Crystal & System & Functional & Remark & Result \\
\hline
the gas-phase reaction RhF2 → RhF + F & - & a collision-limit estimate on CCSD(T)//PBE0-D3(BJ) & not checked against measurements; spin-orbit coupling is treated only roughly; the program warned about an electronic state & upper bound on log10(k∞/s⁻¹) at 200 °C -31.2; upper bound on log10(k∞/s⁻¹) at 300 °C -22.9; upper bound on log10(k∞/s⁻¹) at 400 °C -17.0 \\
gas-phase reaction Mg(OAc)2 → Mg(OAc) + OAc & - & a collision-limit estimate on r2SCAN-D4//PBE0-D3(BJ) & not checked against measurements & upper bound on log10(k∞/s⁻¹) at 200 °C -35.9; upper bound on log10(k∞/s⁻¹) at 300 °C -26.2; upper bound on log10(k∞/s⁻¹) at 400 °C -19.4 \\
gas-phase reaction YMeCl2 → YCl2 + Me & - & a collision-limit estimate on CCSD(T)//PBE0-D3(BJ) & not checked against measurements & upper bound on log10(k∞/s⁻¹) at 200 °C -14.3; upper bound on log10(k∞/s⁻¹) at 300 °C -8.9; upper bound on log10(k∞/s⁻¹) at 400 °C -5.1 \\
the gas-phase reaction Cu(acac)(PF3) → Cu(acac) + PF3 & acac: acetylacetonato & a collision-limit estimate on PBE0-D3(BJ) & not checked against measurements & upper bound on log10(k∞/s⁻¹) at 200 °C 2.6; upper bound on log10(k∞/s⁻¹) at 300 °C 5.3; upper bound on log10(k∞/s⁻¹) at 400 °C 7.3 \\
gas-phase reaction GaMe2(SiCl3) → GaMe2 + SiCl3 & - & a collision-limit estimate on r2SCAN-D4//PBE0-D3(BJ) & not checked against measurements & upper bound on log10(k∞/s⁻¹) at 200 °C -12.2; upper bound on log10(k∞/s⁻¹) at 300 °C -6.7; upper bound on log10(k∞/s⁻¹) at 400 °C -2.9 \\
gas-phase reaction [ZnMe(SH)]2 → 2 ZnMe(SH) & - & a collision-limit estimate on CCSD(T)//PBE0-D3(BJ) & not checked against measurements & upper bound on log10(k∞/s⁻¹) at 200 °C 10.5; upper bound on log10(k∞/s⁻¹) at 300 °C 12.0; upper bound on log10(k∞/s⁻¹) at 400 °C 13.0 \\
gas-phase reaction Ta(SiH3)Cl4 → TaCl4 + SiH3 & - & a collision-limit estimate on ωB97M-V//PBE0-D3(BJ) & not checked against measurements & upper bound on log10(k∞/s⁻¹) at 200 °C -1.7; upper bound on log10(k∞/s⁻¹) at 300 °C 1.7 \\
gas-phase reaction Ca(OMe)2 → Ca(OMe) + OMe & - & a collision-limit estimate on CCSD(T)//PBE0-D3(BJ) & not checked against measurements & upper bound on log10(k∞/s⁻¹) at 200 °C -27.5; upper bound on log10(k∞/s⁻¹) at 300 °C -19.7; upper bound on log10(k∞/s⁻¹) at 400 °C -14.2 \\
gas-phase reaction TaCpCl4 → TaCl4 + Cp & - & a collision-limit estimate on r2SCAN-D4//PBE0-D3(BJ) & not checked against measurements & upper bound on log10(k∞/s⁻¹) at 200 °C -8.1; upper bound on log10(k∞/s⁻¹) at 300 °C -3.2; upper bound on log10(k∞/s⁻¹) at 400 °C 0.2 \\
the gas-phase reaction TaCl5(AsH3) → TaCl5 + AsH3 & - & a collision-limit estimate on ωB97M(2)//PBE0-D3(BJ) & not checked against measurements & upper bound on log10(k∞/s⁻¹) at 200 °C 11.6; upper bound on log10(k∞/s⁻¹) at 300 °C 12.6 \\
gas-phase reaction Pd(C5Me5)2 → Pd(C5Me5) + C5Me5 & - & a collision-limit estimate on r2SCAN-D4//PBE0-D3(BJ) & not checked against measurements; a ground state's spin is unsure & upper bound on log10(k∞/s⁻¹) at 200 °C -7.5; upper bound on log10(k∞/s⁻¹) at 300 °C -2.5; upper bound on log10(k∞/s⁻¹) at 400 °C 1.0 \\
gas-phase reaction Lu(OMe)3 → Lu(OMe)2 + OMe & - & a collision-limit estimate on r2SCAN-D4//PBE0-D3(BJ) & not checked against measurements & upper bound on log10(k∞/s⁻¹) at 200 °C -27.9; upper bound on log10(k∞/s⁻¹) at 300 °C -19.7; upper bound on log10(k∞/s⁻¹) at 400 °C -14.0 \\
the gas-phase reaction Hf(SiMe3)(OMe)3 → Hf(OMe)3 + SiMe3 & - & a collision-limit estimate on ωB97M-V//PBE0-D3(BJ) & not checked against measurements & upper bound on log10(k∞/s⁻¹) at 200 °C -10.5; upper bound on log10(k∞/s⁻¹) at 300 °C -5.2; upper bound on log10(k∞/s⁻¹) at 400 °C -1.5 \\
the gas-phase reaction Sn(iPr-amd)2 → Sn(iPr-amd) + iPr-amd & iPr-amd: N,N'-diisopropylacetamidinato & a collision-limit estimate on ωB97M(2)//PBE0-D3(BJ) & not checked against measurements & upper bound on log10(k∞/s⁻¹) at 400 °C -2.0 \\